Compound & Space group & System & Theory & Result \\
\hline
monoclinic Ag$_7$In$_3$ & C2 & - & revTPSS & average volume per atom 18.1 A^3/atom \\
GaTe & - & 2D slab & PBE+D3(BJ) & directional harmonic mean hole mass ⟨1/m$_h$*⟩⁻¹ 2.155 m_0 \\